Calculated properties

Compound & Theory & Remark & Formation energy (against CH4(g), SiH4(g) and H2(g)) [eV] \\
\hline
cyclic C(CH2CH3)(SiH)CHCHCHCH adsorbed on Si-terminated CoSi2(111) & optB88-vdW//rev-vdW-DF2 & the same calculation in rev-vdW-DF2 missed its lab check & 5.88 \\